DFT results

otherwise H-covered Si(110), reaction C2H4(g) → C2H4* (addition to dangling bonds; one C atom bonds to each site) at two top atoms that face each other across a trough (bare Si and bare Si), 1.25 nm² cell by r2SCAN+rVV10 (remark: the saddle may be that of another motion) => ZPE correction to the activation barrier, relative to the adsorbed state -0.01 eV, change in the transition-state energy on including ZPE, versus separated reactants -0.01 eV